Calculated properties

Calculations on AgBa2Fe2N3 in Cc with HSE06 yield a density of 6.075 g/cm³, a mean distance to the nearest neighbour of 2.153 Å, a lattice constant a of 7.102 Å, a lattice constant b of 11.83 Å, a lattice constant c of 6.982 Å and a β of the conventional cell of 91.71 °.